| Crystal | Symmetry | Theory | Remark | Energy of mixing from HfZr2S6 and HfMo2S6 in the P-31m structure [meV/atom] |
|---|---|---|---|---|
| trigonal HfZrMoS6 | P312 | LDA | doubtful: it includes the strain energy of another functional's geometry | 55.99 |